DFT results

At the DFT-r2SCAN level, Cr$_{2}$Rh$_{3}$Ir$_{3}$ [Pm] shows a density of electronic states at ε$_{F}$ of 0.90 per eV per atom. According to r2SCAN+U, CrTiF6 [I4/mmm, no. 139] has a hole effective mass m$_{h}$* in the (001) plane of 6.4 m₀ and a m$_{h}$* along c of 0.78 m₀. At the r2SCAN+rVV10 level, K$_{5}$InBr$_{6}$ [C2/m] shows a mean energy of the filled bromine 4p states measured from the valence band edge of -1.95 eV. At the DFT-r2SCAN level, Am$_{2}$O$_{2}$S [P-3m1] shows a magnetic moment of 2.4 μ_B/atom.